DFT results

Experiment gives unstrained MgSe (zinc blende, F-43m) a band gap of 4.05 eV (300 K). According to mBJ, zincblende magnesium selenide (-1.5% biaxial strain in the (001) plane) has a calculated smallest direct gap of 4.030 eV. At the TASK level, cubic AlH₆K₂Li shows a calculated band gap of 5.00 eV.